{"formula": "Ga₂GeTe₄", "sg": "I4̄", "xc": "r²SCAN+rVV10", "computed smallest direct band-gap energy Eg,dir [eV]": 1.29, "computed band gap with SOC [eV]": 0.28}
{"formula": "Sr₃Ga₃Ge₂SbO₁₄", "sg": "P321", "xc": "HSE06", "computed smallest direct band-gap energy Eg,dir [eV]": 5.15, "computed band gap with SOC [eV]": 5.04, "computed direct gap Eg,dir with spin-orbit coupling included [eV]": 5.16}
{"formula": "Tl₂CoMnCl₆", "sg": "P1̄", "xc": "HSE06", "computed smallest direct band-gap energy Eg,dir [eV]": 4.04, "computed band gap with SOC [eV]": 3.96}
{"formula": "K2PaF6", "sg": "P-62m", "xc": "HSE06", "computed smallest direct band-gap energy Eg,dir [eV]": 3.14}
{"formula": "ZnCrN2", "sg": "Pna21", "xc": "HSE06", "computed smallest direct band-gap energy Eg,dir [eV]": 0.55}
{"formula": "C12H10ClF3O3", "sg": "P-1", "xc": "HSE06", "computed smallest direct band-gap energy Eg,dir [eV]": 3.85, "computed band gap with SOC [eV]": 3.85}
{"formula": "TeSe₂", "sg": "R3̄m", "xc": "GW (G0W0 from HSE06)", "computed smallest direct band-gap energy Eg,dir [eV]": 0.98, "quasiparticle residue at the top of the valence band": 0.75, "quasiparticle renormalization factor Z at the CBM": 0.78, "computed band gap with SOC [eV]": 0.42, "computed direct gap Eg,dir with spin-orbit coupling included [eV]": 0.86}
{"formula": "Ra₃MnO₅", "sg": "I4/mcm", "xc": "r²SCAN+U", "computed smallest direct band-gap energy Eg,dir [eV]": 1.37, "computed band gap with SOC [eV]": 1.29}
{"formula": "LiSr₂AgO₄", "sg": "P4/mmm", "xc": "HSE06", "computed smallest direct band-gap energy Eg,dir [eV]": 2.32, "computed band gap with SOC [eV]": 2.22}
{"formula": "LiTcF6", "sg": "Fm-3m", "xc": "r²SCAN", "computed smallest direct band-gap energy Eg,dir [eV]": 0.38}
{"formula": "Tl₂PtI₄", "sg": "P4/mmm", "xc": "HSE06", "computed smallest direct band-gap energy Eg,dir [eV]": 1.95, "computed band gap with SOC [eV]": 1.39, "computed direct gap Eg,dir with spin-orbit coupling included [eV]": 1.79}
{"formula": "KCdGeP₂", "sg": "P1̄", "xc": "HSE06", "computed smallest direct band-gap energy Eg,dir [eV]": 1.78, "computed band gap with SOC [eV]": 1.61}
{"formula": "La₂GaAlO₆", "sg": "C2/m", "xc": "HSE06", "computed smallest direct band-gap energy Eg,dir [eV]": 5.44, "computed band gap with SOC [eV]": 5.32}
{"formula": "MnGa₂TeSe₃", "sg": "P1", "xc": "HSE06", "computed smallest direct band-gap energy Eg,dir [eV]": 2.49, "computed band gap with SOC [eV]": 2.43}
{"formula": "adamantane (C₁₀H₁₆)", "sg": "P4̄2₁c", "xc": "HSE06", "computed smallest direct band-gap energy Eg,dir [eV]": 6.53, "computed band gap with SOC [eV]": 6.53}
{"formula": "Bi₄Ir₆O₁₉", "sg": "I23", "xc": "HSE06", "computed smallest direct band-gap energy Eg,dir [eV]": 0.69}
{"formula": "ZnCl₆", "sg": "P1̄", "xc": "HSE06", "computed smallest direct band-gap energy Eg,dir [eV]": 3.65, "computed band gap with SOC [eV]": 3.48}
{"formula": "Rb₂Mo₂O₇", "sg": "P1̄", "xc": "HSE06", "computed smallest direct band-gap energy Eg,dir [eV]": 4.94, "computed band gap with SOC [eV]": 4.93}
{"formula": "Ag2CuInF6", "sg": "P21/c", "xc": "HSE06", "computed smallest direct band-gap energy Eg,dir [eV]": 0.65}
{"formula": "Eu2V2O7", "sg": "C2/m", "xc": "HSE06", "computed smallest direct band-gap energy Eg,dir [eV]": 0.77}
{"formula": "AgCrUS4", "sg": "Imma", "xc": "HSE06", "computed smallest direct band-gap energy Eg,dir [eV]": 1.33}
{"formula": "FrAuThTe₃", "sg": "Cmcm", "xc": "r²SCAN+rVV10", "computed smallest direct band-gap energy Eg,dir [eV]": 1.28, "computed band gap with SOC [eV]": 1.18, "computed direct gap Eg,dir with spin-orbit coupling included [eV]": 1.18}
{"formula": "CsRbAuAs", "sg": "Ama2", "xc": "r²SCAN+rVV10", "computed smallest direct band-gap energy Eg,dir [eV]": 1.26, "computed band gap with SOC [eV]": 1.19}
{"formula": "CsRbSb2Se4", "sg": "C2", "xc": "HSE06", "computed smallest direct band-gap energy Eg,dir [eV]": 2.20, "computed band gap with SOC [eV]": 2.10, "computed direct gap Eg,dir with spin-orbit coupling included [eV]": 2.12}
{"formula": "In₂TaBr₆", "sg": "P1̄", "xc": "HSE06", "computed smallest direct band-gap energy Eg,dir [eV]": 1.30}
{"formula": "Ra₂ZnN₂", "sg": "I4/mmm", "xc": "HSE06", "computed smallest direct band-gap energy Eg,dir [eV]": 1.20, "computed band gap with SOC [eV]": 0.98, "computed direct gap Eg,dir with spin-orbit coupling included [eV]": 1.03}
{"formula": "C₆H₆N₂O₂", "sg": "P2₁/c", "xc": "HSE06", "computed smallest direct band-gap energy Eg,dir [eV]": 2.65, "computed band gap with SOC [eV]": 2.52}
{"formula": "Cs₂KPbF₈", "sg": "P2/m", "xc": "HSE06", "computed smallest direct band-gap energy Eg,dir [eV]": 4.11, "computed band gap with SOC [eV]": 4.10}
{"formula": "KSrCoCl₅", "sg": "C2/c", "xc": "HSE06", "computed smallest direct band-gap energy Eg,dir [eV]": 4.76}
{"formula": "C₁₄H₂₄Cu₂O₂₂", "sg": "P1̄", "xc": "HSE06", "computed smallest direct band-gap energy Eg,dir [eV]": 4.45}
{"formula": "RbNaZn₂Br₆", "sg": "C2/c", "xc": "r²SCAN+rVV10", "computed smallest direct band-gap energy Eg,dir [eV]": 3.96}
{"formula": "Ac₂TcO₆", "sg": "P2₁/c", "xc": "HSE06", "computed smallest direct band-gap energy Eg,dir [eV]": 1.39}